DFT results

gas-phase reaction WO → W + O by CCSD(T)//PBE0-D3(BJ) (remark: not checked against measurements; spin-orbit coupling is treated only roughly; a ground state's spin is unsure) → bond dissociation enthalpy at 298 K 708.9 kJ/mol
gas-phase reaction IrCp(CO)(OH2) → IrCp(CO) + H2O by ωB97M-V//PBE0-D3(BJ) (remark: not checked against measurements; a ground state's spin is unsure) → bond dissociation enthalpy at 298 K 79.9 kJ/mol, Gibbs energy of reaction at 298 K and 1 bar 34 kJ/mol, Gibbs energy of reaction at 500 K and 1 bar 3 kJ/mol, Gibbs energy of reaction at 700 K and 1 bar -27 kJ/mol
gas-phase reaction La(iBu)Cl2 → LaCl2 + iBu by ωB97M(2)//PBE0-D3(BJ) (remark: not checked against measurements) → bond dissociation enthalpy at 298 K 279.7 kJ/mol
the gas-phase reaction ScCl2(NCO) → ScCl2 + NCO by ωB97M(2)//PBE0-D3(BJ) (remark: not checked against measurements) → bond dissociation enthalpy at 298 K 504.0 kJ/mol
gas-phase reaction SiH3(OiPr) → SiH2(OiPr) + H by r2SCAN-D4//PBE0-D3(BJ) → bond dissociation enthalpy at 298 K 365.2 kJ/mol
the gas-phase reaction YCp3(OH2) → YCp3 + H2O by ωB97M-V//PBE0-D3(BJ) (remark: not checked against measurements) → bond dissociation enthalpy at 298 K 52.1 kJ/mol, Gibbs energy of reaction at 298 K and 1 bar 17 kJ/mol, Gibbs energy of reaction at 500 K and 1 bar -7 kJ/mol, Gibbs energy of reaction at 700 K and 1 bar -30 kJ/mol
gas-phase reaction PCl4 → PCl3 + Cl by ωB97M(2)//PBE0-D3(BJ) → bond dissociation enthalpy at 298 K 83.4 kJ/mol
gas-phase reaction SiH3(OtBu) → SiH3 + OtBu by PBE0-D3(BJ) (remark: not checked against measurements) → bond dissociation enthalpy at 298 K 436.1 kJ/mol, reaction entropy at 298 K and 1 bar 163 J/(mol K)
gas-phase reaction GaCpMe2 → GaCpMe + Me by PBE0-D3(BJ) (remark: not checked against measurements) → bond dissociation enthalpy at 298 K 300.4 kJ/mol, reaction entropy at 298 K and 1 bar 165 J/(mol K)
gas-phase reaction TiCl4(PH3) → TiCl4 + PH3 by ωB97M-V//PBE0-D3(BJ) in PySCF (remark: not checked against measurements) → bond dissociation enthalpy at 298 K 15.7 kJ/mol
the gas-phase reaction NbF4(OH) → NbF4 + OH by ωB97M(2)//PBE0-D3(BJ) (remark: not checked against measurements) → bond dissociation enthalpy at 298 K 422.5 kJ/mol
gas-phase reaction Ni(CO)3(py) → Ni(CO)3 + pyridine, py: pyridine by r2SCAN-D4//PBE0-D3(BJ) (remark: this method missed its lab check) → bond dissociation enthalpy at 298 K 92.4 kJ/mol